{"compound": "InGa2As3", "space_group": "Cm", "method": "LDA", "remark": "doubtful: it includes the strain energy of another functional's geometry", "E_form [eV atom⁻¹]": -0.26}